crystal & space group & system & method & remark & calculated bandgap [eV] & experiment \\
\hline
Mn(CN)2 & P42nm & - & HSE & - & 5.20 & - \\
Cs2AuInI6 & I4/mmm & - & HSE & - & 0.65 & - \\
InBF4 & I41/amd & - & HSE & - & 4.99 & - \\
Cs3Ag3P2 & P63/mmc & - & HSE & - & 1.79 & - \\
NaCu3HfS4 & P-43m & - & GGA-PBE & - & 1.47 & - \\
HfTi2N3Cl3 & Aea2 & - & HSE & - & 1.96 & - \\
ordered AsSe3S3 & R32 & - & HSE & - & 2.07 & - \\
NaAsTe2 & Cc & - & r²SCAN & - & 0.77 & - \\
scheelite strontium tungstate & - & - & HSE & - & 6.06 & - \\
Sr4Mn4O11 & Amm2 & - & r²SCAN & - & 1.89 & - \\
Tl2HgHfSe4 & I-42m & - & r²SCAN+rVV10 & - & 1.46 & - \\
scandium triiodide & R-3 & - & r²SCAN+rVV10 & - & 2.32 & - \\
Bi7O6S2F5 & I4mm & - & r²SCAN+rVV10 & - & 1.08 & - \\
tellurium dioxide & P41212 & - & HSE & - & 4.62 & optical gap = 3.5 eV \\
thallium(I) tungstate & P-3m1 & - & HSE & - & 4.43 & - \\
LiTiPtIn & F-43m & - & optB86b-vdW & - & 1.01 & - \\
KCa7 & Im-3m & - & r²SCAN & - & 0.00 & - \\
Na2LiLuI6 & C2 & - & r²SCAN & - & 4.11 & - \\
NaLiBa2F6 & P4/mmm & - & r²SCAN & - & 7.01 & - \\
La2RuOsGe2 & P-4m2 & - & r²SCAN & - & 0.00 & - \\
MgSiF6 & R-3 & - & DD-r²SCANH & - & 14.99 & - \\
Cs3YF6 & P-1 & - & DD-r²SCANH with spin-orbit coupling & - & 11.38 & - \\
ordered CuI0.75Br0.25 & P-43m & - & HSE & - & 2.50 & - \\
La2Fe2Si2N & C2/m & - & r²SCAN & - & 0.00 & - \\
Zr3Ge2Sb4 & P4/nmm & nonmagnetic calculation & r²SCAN & - & 0.00 & - \\
praseodymium scandate & Cmcm & - & HSE & 4f levels left out & 3.41 & PrScO3 (Pnma): band gap = 4.74 eV \\
glaserite-type K3TmV2O8 & - & - & HSE & 4f levels left out & 4.98 & - \\
sodium peroxide & P-62m & - & evGW0 & - & 6.58 & - \\
Li7Lu7Cd2O16 & Cm & - & HSE & - & 4.59 & - \\
EuScIr4 & F-43m & - & r²SCAN & - & 0.00 & - \\
Mg5Ir2O5(BO3)2 & C2/m & - & HSE & - & 1.93 & - \\
Ba2MnScO5 & Pmc21 & - & r²SCAN+U & - & 1.95 & - \\